WSe2(1L)/In2S3(1L) stack (polar In2S3, α-In2Se3 prototype), 2×2 on √3×√3 cells, rotated by 30°, the polar layer strained to fit, as the polar layer's dipole switches from away from WSe2 to toward it | rev-vdW-DF2 with spin-orbit coupling (remark: not checked against measurements; rough, as the gap is nearly or fully closed) | shift of the WSe2 conduction band minimum relative to that of the polar layer: -1.067 eV | mean electrostatic potential shift Δφ at the atoms of WSe2 minus that at the atoms of the polar layer: 1.008 V